Computed values

| formula | space group | system | theory | mean NN distance [Å] | ⟨dNN⟩ (Pd site, 6-fold coordination) [Å] |
|---|---|---|---|---|---|
| YPd2Al3 | P6/mmm | on the lattice of YCu2Al3 | r2SCAN meta-GGA | 2.622 | 2.533 |